Within r²SCAN+rVV10, monoclinic MgSnF4 (C2, #5) is found to have a hole density of states mass of 3.1 m_e, an effective density of valence states at 300 K of 1.3e+20 per cm³ and a distance to the next valence band of 1.34 eV.

hexagonal Sc6WTe2 (P-62m, #189) was studied in DFT-r2SCAN, where its nearest neighbours (Sc–W) equals 2.71 Å and its nearest neighbours (Sc–Te) equals 3.01 Å.

Within DFT-r2SCAN, monoclinic ScZn11Al (C2/m, #12) is found to have a field gradient Vzz (Sc) of 0.46 ×10²¹ V/m², a field gradient's asymmetry (Sc) of 0.01, a quadrupole coupling size (Sc) of 2.46 MHz, a highest NQR line (Sc) of 0.526 MHz, a field gradient Vzz (Al) of -0.46 ×10²¹ V/m² and a field gradient's asymmetry (Al) of 0.20.

Within r²SCAN+rVV10, monoclinic K2CrHf2Se6 (C2/m, #12) is found to have an electron density of states mass of 4.7 m_e, an effective density of conduction states at 300 K of 2.5e+20 per cm³, a distance to the next conduction band of its spin of 0.08 eV, a hole mass of 4.0 m_e, a hole density of states mass of 6.9 m_e and an effective density of valence states at 300 K of 4.5e+20 per cm³.